Simulation summary

crystal	case	theory	remark	distance from the attacked Si to the molecule's S [Å]
methylated silica glass (SiCOH) with equal numbers of methyl groups and Si atoms (simulation cell Si22C22O33H66)	reaction Si-CH3 + H2S → Si-SH + CH4 of one molecule with one Si-CH3 bond, at one 1.84 Å bond picked as typical, with the attacked Si bonded to O at 1.62, O at 1.63, O at 1.63 and C at 1.84 Å, and the leaving C to 3 H and 1 Si at angles of 111°, 111° and 111° to the bond, in the product	r2SCAN+rVV10	the glass is a bond-switching model	2.12